Computed values

## rock salt neptunium monotelluride, Zr dopant on a Np site (Zr_Np), substitution level 1/16
r²SCAN results
density of states within about 0.4 eV of the Fermi level: 1.291 states/eV per atom
spin polarisation near the Fermi level: 64.36 %
net spin moment of the cell: 65.19 μB
largest spin moment on one atom: 4.144 μB

## V15Mn (space group Cmmm)
HSE06 results
density of states within about 0.4 eV of the Fermi level: 1.073 states/eV per atom

## ZrNbTi6Si8 (space group P2/m)
HSE06 results
density of states within about 0.4 eV of the Fermi level: 0.431 states/eV per atom

## trigonal C3N3Nb5W (space group P3m1), O dopant on a N site (O_N) (site 2 of 3), substitution level 1/12
HSE06 results
density of states within about 0.4 eV of the Fermi level: 0.267 states/eV per atom

## purple plague (AuAl2) (space group Fm-3m), Si dopant on an Al site (Si_Al), substitution level 1/16
GGA-PBEsol results
density of states within about 0.4 eV of the Fermi level: 0.275 states/eV per atom

## monoclinic intermetallic Ta4Cr7Mo (space group P2/m), far configuration
HSE06 results
density of states within about 0.4 eV of the Fermi level: 0.626 states/eV per atom

## In3N2As (space group P3m1), P substituting for N (site 1 of 2), 1 in 8
r²SCAN results
density of states within about 0.4 eV of the Fermi level: 0.122 states/eV per atom

## hexagonal strontium iron nitride (Sr3FeN3) (space group P63/m)
HSE06 results
density of states within about 0.4 eV of the Fermi level: 0.159 states/eV per atom
largest spin moment on one atom: 2.057 μB

## rhombohedral lanthanum oxide (La4O) (space group R-3m), N dopant on an O site (N_O), substitution level 1/7
r²SCAN results
density of states within about 0.4 eV of the Fermi level: 1.073 states/eV per atom

## rhombohedral intermetallic Ta2NbAg6 (space group R-3m)
LDA results
density of states within about 0.4 eV of the Fermi level: 0.407 states/eV per atom

## cubic intermetallic Nb6MnRh (space group Pm-3), neutral Rh vacancy (V_Rh), supercell of 32 atoms
GGA-PBEsol results
density of states within about 0.4 eV of the Fermi level: 1.058 states/eV per atom

## orthorhombic intermetallic Sr2AuZn3 (space group Fmmm)
HSEsol results
density of states within about 0.4 eV of the Fermi level: 0.525 states/eV per atom

## rhombohedral intermetallic Nb2V3Fe (space group R-3m)
LDA results
density of states within about 0.4 eV of the Fermi level: 1.094 states/eV per atom

## tetragonal intermetallic Mg4AuCu (space group I422)
r²SCAN results
density of states within about 0.4 eV of the Fermi level: 0.334 states/eV per atom

## orthorhombic intermetallic Ta5Au (space group Cmmm)
HSEsol results
density of states within about 0.4 eV of the Fermi level: 0.685 states/eV per atom

## trigonal Hf3S7SeTa (space group P3m1)
vdW-DF-C09 results
density of states within about 0.4 eV of the Fermi level: 0.228 states/eV per atom

## Ti4C2SSe (space group P-6m2), F substituting for S, 1 in 4
GGA-PBEsol results
density of states within about 0.4 eV of the Fermi level: 0.381 states/eV per atom

## Y2IrRh (space group Fm-3m), Au substituting for Ir, 1 in 8
vdW-DF2 results
density of states within about 0.4 eV of the Fermi level: 0.487 states/eV per atom

## tetragonal manganese platinum nickel nitride (MnPtNi2N) (space group P4/mmm)
GGA-PBEsol results
remark: doubtful: it relaxed to a cell whose proportions differ from the given one's by over 8%
density of states within about 0.4 eV of the Fermi level: 1.000 states/eV per atom
largest spin moment on one atom: 2.671 μB

## tetragonal intermetallic MgFeIr2 (space group P4/mmm), neutral Fe-on-Ir antisite (Fe_Ir), supercell of 32 atoms
MS-B86bl results
density of states within about 0.4 eV of the Fermi level: 0.759 states/eV per atom
spin polarisation near the Fermi level: -1.39 %
net spin moment of the cell: 2.746 μB
largest spin moment on one atom: 2.645 μB

## rhombohedral intermetallic Nb2Cr3Co (space group R-3m), Ni dopant on a Co site (Ni_Co), substitution level 1/4
GGA-PBEsol results
density of states within about 0.4 eV of the Fermi level: 1.307 states/eV per atom

## B2 RuV, Ge dopant on a vanadium site (Ge_V), 25% Ge doping
mBEEF results
remark: doubtful: the cells may be in different spin or electronic states, so their differences needn't come from the stated change
density of states within about 0.4 eV of the Fermi level: 0.710 states/eV per atom

## Hf3Se4Te2 (space group P3m1), neutral Se vacancy (site 3 of 4), 36-atom cell
r2SCAN+D3(BJ) results
density of states within about 0.4 eV of the Fermi level: 0.269 states/eV per atom

## tetragonal intermetallic Ca2ZrPd9 (space group P4/mmm), Co dopant on a Pd site (Co_Pd) (site 3 of 4), substitution level 1/18
WC results
density of states within about 0.4 eV of the Fermi level: 0.646 states/eV per atom
spin polarisation near the Fermi level: -28.15 %
net spin moment of the cell: 2.565 μB
largest spin moment on one atom: 1.945 μB

## ZrTi2N3 (space group P-3m1), P substituting for N (site 2 of 4), 1 in 24
HSE06 results
density of states within about 0.4 eV of the Fermi level: 0.296 states/eV per atom

## tetragonal intermetallic TiCuAl4 (space group I4/mmm), W dopant on a Ti site (W_Ti), substitution level 1/4
mBEEF results
density of states within about 0.4 eV of the Fermi level: 0.544 states/eV per atom

## monoclinic Hf2S4TaTe2 (space group Cm)
rVV10 results
density of states within about 0.4 eV of the Fermi level: 0.559 states/eV per atom

## trigonal C3Cr2N3Ti4 (space group P3m1), neutral Ti-on-Cr antisite (Ti_Cr) (next to 3 C and 3 N), supercell of 48 atoms
r2SCAN+rVV10 results
density of states within about 0.4 eV of the Fermi level: 0.214 states/eV per atom
spin polarisation near the Fermi level: -23.35 %
net spin moment of the cell: 16.29 μB
largest spin moment on one atom: 2.413 μB

## tetragonal lanthanum manganese rhodium phosphide (La2Mn3RhP4) (space group P-4m2), vanadium dopant on a Mn site (site 3 of 3), substitution level 1/9
r2SCAN+rVV10 results
density of states within about 0.4 eV of the Fermi level: 0.763 states/eV per atom

## tetragonal intermetallic SrIn6Ga2 (space group P4/mmm), Tl dopant on a Ga site (Tl_Ga), substitution level 1/8
r2SCAN+SOC results
density of states within about 0.4 eV of the Fermi level: 0.406 states/eV per atom

## orthorhombic CSi5 (space group Cmc21)
r²SCAN results
density of states within about 0.4 eV of the Fermi level: 0.063 states/eV per atom

## tetragonal intermetallic Sr2MgIn7 (space group P-4m2), neutral Sr-on-Mg antisite (Sr_Mg), supercell of 40 atoms
MS-PBEl results
density of states within about 0.4 eV of the Fermi level: 0.328 states/eV per atom